Computed values

formula; symmetry; case; method; remark; work function [eV]
Rb3As2(110) surface; C2/c, No. 15; film thickness 12.6 Å; PBEsol; -; 1.94
ScZr2Fe; -; (001) film, about 8 Å thick (on the ordered crystal's own axes), with Mn for the outermost Fe; PBEsol; -; 3.68
CuZnAs; F-43m; (110) surface, 10.1 Å film; HSE06; doubtful: this k-mesh is coarse for a metal; 4.87
La2Ir(10-10) surface; P-3m1, No. 164; film thickness 3.6 Å; rev-vdW-DF2; -; 3.17
YNbSi(100) surface; P4/nmm, No. 129; film thickness 11.9 Å; PBEsol; -; 3.63
RuNi2Cu2(11-20) surface; R-3m, No. 166; film thickness 7.7 Å; WC; -; 4.37
Zr4NbN4(100) surface; I4/m, No. 87; film thickness 10.6 Å; vdW-DF3-opt1; -; 2.84
Ti2MoNi(110) surface; P4/mmm, No. 123; film thickness 6.6 Å; HSE06; -; 4.29
Pt4NiAg(101) surface; P4/mmm, No. 123; film thickness 8.0 Å; PBEsol; -; 5.21
VFePtPd(100) surface; I-4m2, No. 119; film thickness 5.6 Å; PBEsol; doubtful; 4.63
CdPSe2S; -; Sb atom occupying a Se lattice site in a sheet, site fraction 1/12; LDA; -; 5.36
AgBi2F8; C2/m; (110) surface, 3.5 Å film; r2SCAN; -; 6.68
Sr3Co2O4Cl2(101) surface; I4/mmm, No. 139; film thickness 7.6 Å; r2SCAN+rVV10; doubtful; 3.76
PdAg4Zn5; P4/mmm; (110) surface, 8.8 Å film; r2SCAN; -; 4.65
ZrV2B2(100) surface; I4/mmm, No. 139; film thickness 5.1 Å; PBEsol+SOC; -; 4.07
Mg2CuAl; -; (0001)-cut slab, around 13 Å in thickness, indices relative to the ordered structure's axes, outermost Mg exchanged for Cd; r2SCAN; -; 3.59
Ti2Rh6B(111) surface; Fm-3m, No. 225; film thickness 18.0 Å; r2SCAN; -; 5.23
TaNbNi(010) surface; Fddd, No. 70; film thickness 6.3 Å; PBEsol; -; 4.35
Co2PdNi(100) surface; I-4m2, No. 119; film thickness 5.4 Å; PBEsol; -; 4.91
Sr3Cu2In4(110) surface; C2/m, No. 12; film thickness 17.2 Å; r2SCAN; doubtful: the cells may differ in a second way, such as a distortion that only some of them made, so their differences needn't come from the stated change; 3.19
MgTa4Rh5(101) surface; P4/mmm, No. 123; film thickness 11.4 Å; r2SCAN; -; 4.09
Ti4FeNi; -; (110)-cut slab, thickness: approx. 8 Å; vdW-DF3-opt2; -; 4.29
CuGaAl; P4/nmm; (100) surface, 16.3 Å film; r2SCAN; -; 4.58
Ba3Au4; -; (010) film, about 12 Å thick; r2SCAN; -; 2.54
W5Mo(100) surface; C2/m, No. 12; film thickness 9.5 Å; PBEsol; doubtful: this method may have relaxed the cell to another structure than the given one; 4.30
TiIn2; Cmmm; (100) surface, 8.5 Å film; r2SCAN+SOC; -; 4.33
Ti2Ni2Al(100) surface; P4/mbm, No. 127; film thickness 13.4 Å; r2SCAN; -; 3.85
ScFeAl2; P4/mmm; (110) surface, 6.2 Å film; r2SCAN; -; 3.73
Ni3GeSi(11-20) surface; P-6m2, No. 187; film thickness 5.7 Å; r2SCAN+rVV10; -; 4.94
TaPt(100) surface; Pmma, No. 51; film thickness 11.5 Å; HSE06; -; 4.99
Sc3S2(11-20) surface; R-3m, No. 166; film thickness 7.1 Å; optB86b-vdW; -; 3.31
CoPd; P-3m1; (10-10) surface, 4.6 Å film; r2SCAN; -; 4.87